Computed values

crystal  space group  system  theory  heat of formation [eV atom⁻¹]
Be₂CoV  I4/mmm, No. 139  without spin polarization  DFT-r2SCAN  -0.03
Cs2Mg3Nb2S9  P1  -  DFT-r2SCAN  -1.38
Cl₄HgLiRb  I-4, No. 82  -  HSEsol  -1.48
IrSbTe  Pca2₁, No. 29  -  DFT-PBE  -0.39